DFT results

GdCuAl [P63mc], fixed GdCuSn cell by PBEsol -> total magnetic moment per atom 2.44 μ_B/atom [experiment: unstrained GdCuAl (Fe2P type, P-62m): saturation moment per atom 2.33 μB (printed per rare-earth atom)]